1. PdSbTe [P213], Co substituting for Pd, 1 in 8: DFT-PBE a 6.592 Å, average distance from the dopant site to its 6 nearest neighbors 2.605 Å, lattice volume change on a per-atom basis -2.068 %
2. ordered LaPd2Ga1.5Al1.5 [P6/mmm, No. 191]: DFT-PBEsol a 5.432 Å, unit-cell parameter c 8.478 Å, mass density 7.616 g/cc, ⟨dNN⟩ 2.703 Å, average distance between Pd and its 6 nearest neighbours 2.637 Å
3. Pb2SnTiO6 [P4mm, No. 99]: DFT-PBEsol a 5.614 Å, unit-cell parameter c 4.176 Å
4. BN, Ge substituting for B (Ge_B) in a sheet, 1-in-16 replacement: DFT (LDA) a 2.499 Å, vertical height h between the lowest and highest atoms 1.448 Å, average distance from the dopant site to its 3 nearest neighbors 1.813 Å, relative change in area per atom 0.958 %
5. Pt3PdGeSi3 [Pm, No. 6], Ga substituting for Si (Ga_Si) (next to 2 Ge, 1 Pd and 5 Pt), 16.7% Ga doping: DFT-PBEsol a 5.616 Å, lattice parameter b 3.578 Å, unit-cell parameter c 6.051 Å, average distance from the dopant site to its 8 nearest neighbors 2.664 Å, lattice volume change on a per-atom basis 0.448 %
6. Sn2S2SeTe [P3m1], Bi substituting for Te, under -0.75% of biaxial strain in the (0001) plane (on the ordered crystal's own axes), 1 in 4: PBE+D3(BJ) a 3.764 Å, unit-cell parameter c 12.56 Å, average distance from the dopant site to its 3 nearest neighbors 2.978 Å, lattice volume change on a per-atom basis 2.510 %
7. HfTiC2 [R-3m]: DFT-PBEsol a 3.158 Å, unit-cell parameter c 15.39 Å
8. stannite Cu2HgSnSe4 [I-42m]: DFT-PBEsol a 5.824 Å, unit-cell parameter c 11.42 Å; vs measured: a = 5.829, c = 11.418 Å (tetragonal, XRD)
9. Ag4TiS4 [I-42m]: DFT-PBEsol a 5.900 Å, unit-cell parameter c 10.83 Å, mass density 5.355 g/cc, ⟨dNN⟩ 2.398 Å, minimum nearest-neighbour distance 2.314 Å
10. TlSbO2 [P4mm, No. 99], Zn substituting for Tl (Zn_Tl), with 12.5% zinc and -2.25% equibiaxial strain parallel to (001) in the ordered crystal's frame: rev-vdW-DF2 a 3.715 Å, unit-cell parameter c 5.322 Å, average distance from the dopant site to its 4 nearest neighbors 2.084 Å, lattice volume change on a per-atom basis -1.381 %
11. ordered MoSi0.5Ge0.5, (100) surface slab, slab thickness of about 10 Å: DFT-PBE a 4.935 Å, lattice parameter b 4.942 Å, ⟨dNN⟩ 2.518 Å, vertical height h between the lowest and highest atoms 8.604 Å
12. LuNi2B2C [I4/mmm], S substituting for B, 1 in 10: DFT-PBEsol a 3.447 Å, unit-cell parameter c 10.63 Å, mean nearest-neighbor distance dNN of the dopant site 1.679 Å, lattice volume change on a per-atom basis 2.442 %